First-principles data

When Cu4Hg2Sn2SeSTe6 (Cm) is calculated with LDA, the calculated band-gap energy is 0.00 eV.
When the (010) surface of NbW2Mo (Immm) (6.7 Å film) is calculated with HSE06, the calculated band-gap energy is 0.00 eV.